1. missing oxygen atom near the interface of o-HfO2(100) on a-Al2O3, 2.1 Å from interface 2 on the orthorhombic HfO2 side, site coordinated by 3 Hf: HSE06 (remark: one site in one model; a metastable level; this method missed its lab check) ε_vert(0 → -1) − E_VBM(orthorhombic HfO2) 6.09 eV, ionic relaxation energy in charge state -1 after a vertical transition from charge state 0 0.71 eV, ε_vert(-1 → 0) − E_VBM(orthorhombic HfO2) 4.41 eV, ionic relaxation energy in charge state 0 after a vertical transition from charge state -1 0.97 eV, mass-weighted displacement ΔQ between charge states 0 and -1 3.2 amu^½ Å
2. an O vacancy near the interface of orthorhombic HfO2(100) on amorphous SiO2, 5.9 Å into the amorphous SiO2 from interface 2, at a site bonded to 2 Si: HSE06 (remark: one site in one model; a metastable level; this method missed its lab check; includes rebonding) ε_vert(+2 → +1) − E_VBM(orthorhombic HfO2) 5.25 eV, ionic relaxation energy in charge state +1 after a vertical transition from charge state +2 2.90 eV, mass-weighted displacement ΔQ between charge states +2 and +1 12.4 amu^½ Å